Calculated properties

| Crystal | Space group | Method | Remark | Highest zone-center phonon [cm-1] |
|---|---|---|---|---|
| Y6GaSn2 | #189 | SevenNet-l3i5 (machine-learned potential) | without LO-TO splitting | 171 |
| ScZr7 | #71 | DFT (PBEsol) | without LO-TO splitting | 179 |
| HfCo4As2 | #136 | PET-OMat-S (machine-learned potential) | without LO-TO splitting | 324 |
| Ag4Sn2Se5 | #166 | DFT (PBEsol) | without LO-TO splitting | 196 |
| La3Pd2CuAl3 | #189 | MACE-MPA-0 (machine-learned potential) | without LO-TO splitting | 221 |
| HgZn3Se4 | #156 | PET-OMAD-S (machine-learned potential) | without LO-TO splitting | 231 |
| HfTi3Mn2 | #123 | PET-OMat-S (machine-learned potential) | without LO-TO splitting | 308 |
| RbScGeBr6 | P312 | DFT (PBEsol) | without LO-TO splitting | 253 |
| TaPt | #51 | DFT (PBEsol) | without LO-TO splitting | 180 |
| Mg2Zn3S3Te2 | #160 | PET-OMAD-S (machine-learned potential) | without LO-TO splitting | 356 |
| Ta4SnC2As | #187 | DFT (PBEsol) | without LO-TO splitting | 663 |
| ScBr2I | #12 | PET-OMat-S+D3(BJ) (machine-learned potential) | without LO-TO splitting | 280 |
| Pd2NiAu | #123 | DFT (PBEsol) | without LO-TO splitting | 241 |
| ZrIrAs | P-62m | DFT (PBEsol) | without LO-TO splitting | 259 |
| La2Rh2Zn | #15 | DFT (PBEsol) | without LO-TO splitting | 216 |
| Ti2VFe | P4/mmm | DFT (r2SCAN) | without LO-TO splitting | 314 |